With r²SCAN+rVV10, we obtain for the ligand transfer F* + SnCl4 → Cl* + SnFCl3, which hands Cl to the added Zr atom (originally bonded to 6 F) on β-ZrF4(100) + 1 ZrF4 unit (A = 1.54 nm² per surface cell) (remark: the saddle may be that of another motion) a r(Cl-Zr) at the TS, bond formed of 2.36 Å, a r(Sn-F) at the TS, bond formed of 2.05 Å, an interatomic Sn-Cl distance in the activated complex (bond cleaved by the reaction) of 4.06 Å, an interatomic F-Zr distance in the activated complex (bond cleaved by the reaction) of 2.16 Å and a lower bound on the imaginary-mode wavenumber of the transition state of 29 1/cm.
With r²SCAN+rVV10, we obtain for NF3 adsorbate on the clean (110) surface of tantalum (molecular adsorption, coverage 0.81 nm⁻²) (remark: this method missed its lab check; at best metastable, as a reacted form is lower in r2SCAN+rVV10) an adsorption energy (negative if bound) of -0.35 eV.
Calculations on an O atom (neighbours Zn at 1.98 Å (which has 4 O), Zn at 1.99 Å (4 O), Zn at 2.00 Å (4 O), In at 2.08 Å (5 O); 2.38 Å from the defect) at an O vacancy (charge +2; the missing O was bonded to 2 In and 2 Zn; nearest metals In at 2.4 Å, Zn at 2.5 Å, Zn at 2.7 Å, In at 2.8 Å and Zn at 2.9 Å) in a-InZnO (In:Zn = 1:2) with r²SCAN ΔSCF (remark: not checked against measurements; a learned potential made the glass; includes a lasting rearrangement of the glass; without the cell's charged background, about 0.2 eV higher per unit of positive charge) yield an O 1s XPS binding energy shift vs. the mean over O atoms in the defect-free film of 0.15 eV.
With r2SCAN, we obtain for Na_i migration in NbSi2 (niobium silicide) in P6222 (remark: not checked against measurements) a migration barrier Em (∥ [001]) of 0.68 eV, a migration barrier in all three dimensions of 1.57 eV and a dissolution energy of Na at the rate-limiting saddle point (reference: bulk sodium) of 6.66 eV.
With HSE06, we obtain for an oxygen divacancy in monoclinic HfO2 (O sites: CN = 4 to Hf, d_avg = 2.20 Å, and CN = 4 to Hf, d_avg = 2.20 Å, M = 1 μB (q = -1), 0 μB (q = -2)) (remark: the spin is unsure) a configuration coordinate displacement ΔQ for the -1/-2 transition of 1.95 amu^½ Å and a max. atomic displacement, -1/-2 of 0.08 Å.
With rev-vdW-DF2, we obtain for the step CH3CH2OH* → CH3CH2O* + H* on DMBD-precovered Ru(0001) (1.3 DMBD/nm²) (1.59 nm² cell, dmbd: 2,3-dimethylbutadiene) (remark: this method missed its lab check on clean surfaces' barriers; the clean surface's cell may differ in width) an ETS(covered) − ETS(clean), both relative to the gas phase of 0.06 eV.
Calculations on a near-interface Si dangling bond with three O back-bonds at SiO2/Si(110) (4.3 Å into the amorphous SiO2 from interface 2, total charge 0, reaction: Si-H + H2O → Si-OH + H2) with r²SCAN+rVV10 (remark: one path at one site in one model; may include a change elsewhere in the stack; the reactants have a lower arrangement; not checked against measurements) yield an ETS − EIS of 0.87 eV and a total-energy change from initial to final state of -1.25 eV.
Calculations on missing O atom with H added, near the boundary of amorphous La2O3 on amorphous SiO2 (6.1 Å from interface 1 on the amorphous La2O3 side) with TASK (remark: one site in one model; a metastable level in HSE06; the passivant doesn't stay bonded at the defect; includes a wider rearrangement of the stack; its depth differs with its charge; the same calculation in HSE06 missed its lab check) yield a +2/+1 CTL referenced to the VBM of amorphous La2O3 of 1.34 eV.
Calculations on an O vacancy in amorphous In2O3 with HISS + transition-state theory with r²SCAN prefactors (remark: a learned potential made the glass; not checked against measurements; some of HISS's saddles weren't converged) yield a standard deviation over samples of the activation energy of the defect's diffusivity at charge +2, 100 to 400 °C of 0.21 eV.
Calculations on a surface F atom (bonded to Si of the adsorbate; 0.1 Å below the adsorbate-free surface's top heavy atom) beside reacted trisilylamine (split into FH8NSi3 (with F from the slab, with no bond to the surface) and H (on Si)) on dimerized Si(100) (2×1) with a monolayer of F, one on each dimer atom (surface coverage 0.85 nm⁻²) with HSE06 ΔSCF on r²SCAN+rVV10 geometries (remark: its lab check passed, but had no case like this; other products may be lower) yield a BE(F 1s) relative to E_vac of the surface prior to adsorption (single-line experimental calibration) of 691.84 eV.
Calculations on an ordered monolayer of the thiol C12H26S (R-SH → RS* + H*, R = dodecyl, H* on a surface anion) on clean h-La2O3(0001) surface (surface density 4.99 molecules per nm², 2 in each cell) with rev-vdW-DF2 (remark: this kind of calculation missed its lab check; includes a rearrangement of the surface) yield a monolayer thickness d between the uppermost atoms of the uncoated substrate and of the molecules, neglecting H of 16.2 Å.
Calculations on zinc blende ZnO with Li on 25% of the cation sites and Al on 25% of the cation sites (stress-free, one quasi-random Zn24Li12Al12O48 cell) with r2SCAN (remark: the same calculation in HSE06 missed its lab check) yield a theoretical Eg (counting any defect levels) of 1.87 eV.
Calculations on Co on Al's site in rhombohedral LaAlO3 in R-3c (net spin 1 μB at charge +1 and 0 μB at charge 0) with HSE06 (remark: such values missed their lab check) yield an emission bandwidth at 0 K for electron capture by a center of charge +1 of 0.51 eV.
Calculations on the removal of one surface atom as CO2(g) on hexagonal 4H-SiC(11-20), initially bare, with O adsorbed at 3.7 per nm² (A = 1.07 nm² per surface cell) with HSE06//r²SCAN+rVV10 (remark: not checked against measurements; a lower structure may exist; a rebuilt layer, which a real surface needn't reach; an upper bound) yield a lowest removal energy found among the sites, with any ligands supplied by the surface of 7.82 eV.
With rev-vdW-DF2, we obtain for atomic Cl adsorbed on Si-terminated MnP-type RhSi(011) (axes b < a < c) precovered with 4.4 PF3 per nm² (1.58 nm² cell) (remark: this method missed its lab check on clean surfaces) an adsorption energy E_ads (negative = bound) of -3.34 eV and an adsorption energy penalty vs. the clean surface (positive = weaker binding) of 0.29 eV.
Calculations on CsCl-structure RhAl(110) / 7-plane N-terminated rock-salt TaN(111) / CsCl-structure RhAl(110) (written from the bottom layer up, lattice-matched with 8:12:8 surface cells, strains up to 2.9%, close-packed rows misoriented by 7° at the lower interface and 7° at the upper) with r2SCAN (remark: an idealized interface; a layer is distorted or partly rebuilt) yield a net Bader charge of the lower RhAl layer normalised by area of -1.3 e/nm², a Q_Bader/A of the TaN of 2.5 e/nm² and a net Bader charge per area σ_Bader of the upper RhAl of -1.2 e/nm².
With r²SCAN with half a core hole, we obtain for an O atom (neighbours In at 2.05 Å (which has 5 O), Zn at 2.16 Å (5 O), In at 2.18 Å (6 O), In at 2.22 Å (6 O)) in amorphous In-Zn oxide (In:Zn = 1:1) (defect-free, quenched sample 6, 1 eV broadening, energy scale calibrated to ZnO's measured peak) (remark: such values missed their lab check; a learned potential made the glass) a X-ray absorption onset E_onset at the O K edge (0.25 Mb criterion) of 531.40 eV, a centroid energy of the O K-edge absorption spectrum between 528 and 548 eV of 538.47 eV, an energy of the 1st of 4 peaks in the oxygen K-edge X-ray absorption spectrum of 533.8 eV, an energy of the 2nd of 4 peaks in the O K-edge XANES of 537.8 eV, an oxygen K-edge NEXAFS peak position (3rd peak out of 4) of 540.6 eV and an energy position of peak 4 of 4 in the O K-edge X-ray absorption near-edge structure of 544.5 eV.
Calculations on W on Ga's site with added H near the interface of amorphous SiO2 on β-Ga2O3(-201) (β-Ga2O3, 2.6 Å from interface 1) with HSE06 (remark: one site in one model; shallow levels aren't counted; includes a wider rearrangement of the stack; its depth differs with its charge) yield a preferred charge state for Fermi level at VBM (β-Ga2O3) of 4 e and an equilibrium charge state for EF at EC of β-Ga2O3 of 0.00 e.
With r²SCAN+rVV10, we obtain for the band of the O-H stretch of OH bonded to Ga and Ti (one mode per cell) at the reacting site after the step O-H* + TiCl4 → O-TiCl3* + HCl on amorphous InGaZnO4 slab bearing 6.9 OH per square nanometer of surface (A_cell = 1.2 nm²) (remark: one small patch, and a learned potential made the glass; the product may have lower forms) a bond length averaged over the stretching bonds of 0.969 Å and a bond-parallel Cartesian force constant k∥ between the two bonded atoms of 46.5 eV/Å².
Calculations on germanium-site silicon complexed with germanium-site silicon in α-quartz GeO2 (charge 0, C1 symmetry, local vibrational mode: the 9th highest of 16, in a phonon gap) with r2SCAN yield a modal KE fraction on the other defect Si of 0.29, a highest single-atom kinetic energy fraction of the mode among 3 O neighbors at 1.63 Å from the defect Si atom of 0.21, a mode kinetic energy fraction on O at 1.63 Å from the defect Si atom (2nd highest value among 3 such neighbors) of 0.09, a fraction of the mode's kinetic energy on a nearby Ge atom (larger contribution of 2 such atoms) of 0.07, a proportion of the vibrational mode's kinetic energy carried by one atom of the defect's silicon pair of 0.07 and a fraction of the mode's kinetic energy on a nearby Ge atom (smaller contribution of 2 such atoms) of 0.05.
Calculations on a free-standing (111) film of 6 cation layers cut from monoclinic (P21/c) Hf0.5Zr0.5O2 (Hf and Zr in alternate planes, bare, doped with 2 Y for Hf and 1 O vacancy per 49 Å² cell, dopants in the second cation layer) with PBEsol on r²SCAN+rVV10 geometries (remark: not checked against measurements) yield a solution energy E_sol with respect to C-type Y2O3 and monoclinic HfO2 of 0.094 eV per Y and a change in vacuum-level offset upon doping (face nearer the dopants minus far face) of -0.73 eV.
With rev-vdW-DF2 on r²SCAN+rVV10 geometries, we obtain for an isolated S atom on unsupported monolayer WSe2 (1H phase) with one upper-surface Se vacancy (remark: r2SCAN+rVV10 missed the one such barrier measured; bonds of the sheet break open; the atom probably desorbs more easily than it passes; partly strain, at r2SCAN+rVV10's lattice constant) an activation energy for crossing the sheet downward from its landing site of 6.75 eV and a barrier for passage through the layer for an atom arriving from below, measured from where it lands of 2.08 eV.
Calculations on HNMe2 adsorbed on β-Si3N4(0001) with 6.0 Cl and 6.0 NH per nm² (molecular adsorption, coverage 0.67 nm⁻²) with HSE06-D3//r²SCAN+rVV10 (remark: not checked against measurements) yield an adsorption energy (negative if bound) of -0.31 eV.
With HSE06, we obtain for boron-site silicon complexed with boron-site silicon in h-BN (at the measured lattice, charge +1, spin 1/2, about C1 symmetry, nucleus: Si with 4 N at 1.65 to 1.93 Å, part of the defect, 2.81 Å from the atom with the most spin) (remark: the isotropic part lacks core polarization) an isotropic ²⁹Si hyperfine parameter A_iso of 2.72 MHz and an anisotropic ²⁹Si hyperfine constant b (A∥ = a + 2b) of -0.74 MHz.
Calculations on zinc-site silver complexed with a vacancy on the oxygen sublattice in ZnO (zinc oxide) (lowest formation energy configuration for each q) with HSE06 (remark: not checked against measurements) yield a relaxation volume of the defect with charge +1, electron chemical potential at the VBM of 13.2 Å³, a defect relaxation volume in charge state +1 at EF = E_CBM of 15.8 Å³, a ∂E^f/∂ε_biax, (001) plane, tensile ε > 0, q = +1, EF = VBM of -133 meV/%, a lowest slope of formation energy vs. tensile strain among defect orientations, uniaxial stress along [100], charge +1, Fermi level at the valence band maximum of -51 meV/% and a maximum strain derivative of the defect formation energy over orientations, uniaxial tension along [100], charge state +1, Fermi level at the VBM of -31 meV/%.
With rev-vdW-DF2, we obtain for the elementary step *SiH2I2 → *SiH2I + *I on the Ni/Si-terminated (010) facet of NiSi in the cell setting with b < a < c a length of the breaking Si-I bond in the transition state of 4.25 Å, a magnitude of the imaginary frequency at the transition state in the rigid-slab approximation of 15 1/cm, a net atomic Bader charges summed over the adsorbate in the transition state of -0.49 e and a ZPE correction to Ea,fwd of -0.01 eV.
With r²SCAN+rVV10//rev-vdW-DF2, we obtain for the reaction CH3CCHNCH3* → CH3NCHCCH2* + H* on Al/Cu-terminated θ-CuAl2(101) (remark: not checked against measurements; the surface itself rearranges) a ΔE of reaction with adsorbates at infinite separation of 0.00 eV.
Calculations on a C vacancy near the Al2O3/4H-SiC(0001) interface (in 4H-SiC, 1.4 Å from Si-face Al2O3/4H-SiC(0001) interface 1, site coordinated by 4 Si) with HSE06 (remark: one site in one model) yield a total spin moment in charge state -1 of 1 μB, a closest Si–Si distance across the vacancy at charge -1 of 2.51 Å and a Hirshfeld spin moment of the Si atom carrying the most spin, charge state -1 of 0.19 μB.
Calculations on the etch step (*O)2SiF2 + HF(g) + NH3(g) → (*O)SiF3 + *OH + NH3(g) (HF breaking the Si-O back bond, with NH3 as the proton's relay; once the site has reacted with 1 HF) on α-cristobalite SiO2(101) with 4.9 NH2 per nm² (1.63 nm² cell) with HSE06-D3(BJ)//r²SCAN+rVV10 with a CCSD(T) cluster correction (remark: not checked against measurements; the surface is metastable, as it has a lower form) yield a coadsorption energy E_coads of both reactant molecules (negative = bound) of -1.07 eV.
With r2SCAN, we obtain for a vanadium interstitial defect in C2SiTi3 in P63/mmc (remark: not checked against measurements) an E_sol(V) vs. bulk V of 1.88 eV.
Calculations on HfO2 (polar orthorhombic Pca2₁) doped with Sc on 12.5% of the cation sublattice and charge-balanced by vacancies on 3.12% of O sites (ε = 0% (biaxial), (111) film, Hf28Sc4O62 SQS supercell, uniform P reversal, spacer and polar layers trading places) with HSE06 on r²SCAN+rVV10 geometries (remark: the band's highest image may be no saddle) yield a theoretical Eg (at the transition state) of 5.44 eV.
With r²SCAN (VASP), we obtain for I on Se's site at the I2 stacking fault on (0001) in CdSe in P63mc (charge +1) a Bader charge of I at the site nearest the fault plane of -0.5 e, a d_min(I–Cd) at the site closest to the fault plane of 3.017 Å, an off-center displacement of I at the site closest to the fault plane of 0.02 Å, a Bader charge of I far from the fault of -0.5 e, a shortest I–Cd bond length far from the fault of 3.020 Å and an off-site shift Δr(I) at a site remote from the fault of 0.03 Å.